Computed values

formula; symmetry; system; functional; work function Φ [eV]
titanium diselenide; -; P-on-Se substitution in a sheet, substitution level 1/24; BEEF-vdW; 5.9
AlRh5; -; (101) surface slab, parent-cubic {331} orientation, thickness of about 11 Å, with replacement of the outermost rhodium by copper; HSE06; 4.5
InNiY (10-10); #189; slab thickness = 19.1 Å; HSE06; 3.2
SnCuSb (110); #216; slab thickness = 6.9 Å; r2SCAN; 4.4